DFT results

atomic oxygen adsorbed on rhodium (111) with oxygen preadsorbed at 11.9 atoms/nm², lateral cell area: 1.01 nm² by RPBE//rev-vdW-DF2 (remark: the same calculation in rev-vdW-DF2 missed its lab check on clean surfaces) → formation energy (against H2O(g) and H2(g)) 1.95 eV, change in adsorption energy from the clean surface (positive if weaker) 1.34 eV